Simulation summary

Within r²SCAN+rVV10, ZnCs3Cl5 (I4/mcm, tetragonal) is found to have a theoretical smallest direct band-gap energy Eg,dir of 5.07 eV.
Within DFT-HSE06, HgCd2Cl6 (R-3m) is found to have a theoretical smallest direct band-gap energy Eg,dir of 3.83 eV.